Computed values

At the HSE06 hybrid DFT level, the complex formed by an O-for-As substitution and a missing As atom in zinc-blende gallium arsenide (remark: the host may rearrange around O_As–v_As(+2); O_As–v_As can rearrange into a lower defect; v_As can rearrange into a lower defect) shows a pair binding energy for p-type limit, EF = Ev (energy released on pairing) of 0.26 eV.
At the r2SCAN meta-GGA level, the complex formed by a Hf-for-La substitution and a N-for-O substitution in hexagonal lanthanum oxide (space group P-3m1, No. 164) (remark: Hf_La–N_O(+5) may not be converged; N_O(+4) may not be converged) shows a pair binding energy for Hf_La (q = +1) + N_O (q = +4) ⇌ (Hf_La-N_O) (q = +5) (energy released on pairing) of 0.47 eV.
According to r2SCAN meta-GGA, the complex formed by a C-for-O substitution and a Zr-for-Ga substitution in β-gallium oxide (space group C2/m, No. 12) (remark: C_O–Zr_Ga(+5) has rearranged away from the named sites; C_O–Zr_Ga(+5) may not be converged) has a pair binding energy for C_O (q = +4) + Zr_Ga (q = +1) ⇌ (C_O-Zr_Ga) (q = +5) (energy released on pairing) of -1.60 eV.
At the HSE06 hybrid DFT level, the complex formed by N on a lattice site and S on a lattice site in diamond-cubic germanium shows a pair binding energy for p-type limit, EF = Ev (energy released on pairing) of 1.70 eV, a pair binding energy for EF = Ev + Eg/2 (energy released on pairing) of 2.29 eV, a pair binding energy for n-type limit, EF = Ec (energy released on pairing) of 1.63 eV and a pair binding energy for neutral defects (energy released on pairing) of 2.00 eV.
At the r2SCAN meta-GGA level, N on O's site next to a vacancy of O in α-quartz GeO2 (space group P3121) (remark: N_O–v_O(0) has rearranged away from the named sites) shows a pair binding energy for N_O (q = 0) + v_O (q = 0) ⇌ (N_O-v_O) (q = 0) (energy released on pairing) of 1.20 eV.
According to PBE0, the complex formed by a La-for-Hf substitution and an interstitial F atom in m-hafnium oxide (remark: F_i can rearrange into a lower defect) has a pair binding energy for La_Hf (q = -1) + F_i (q = -1) ⇌ (La_Hf-F_i) (q = -2) (energy released on pairing) of 0.54 eV.
According to r2SCAN meta-GGA, the complex formed by a W-for-In substitution and an interstitial F atom in monoclinic IGZO (space group P2/m, No. 10) (alloy in an ordered configuration) (remark: F_i can rearrange into a lower defect) has a pair binding energy for W_In (q = +2) + F_i (q = -1) ⇌ (W_In-F_i) (q = +1) (energy released on pairing) of 1.16 eV.
According to HSE06 hybrid DFT, Y on Ti's site next to interstitial H in anatase TiO2 (space group I41/amd) has a pair binding energy for EF = Ev + Eg/2 (energy released on pairing) of 0.41 eV, a pair binding energy for n-type limit, EF = Ec (energy released on pairing) of 0.41 eV and a pair binding energy for neutral defects (energy released on pairing) of 3.11 eV.